First-principles data

Crystal & Symmetry & Theory & Ordinary refractive index at 589 nm & Refractive index nc at 589 nm \\
\hline
CaZnPBr & R-3m & r2SCAN+rVV10 shifted to the HSE06 gap & 2.69 & 2.54 \\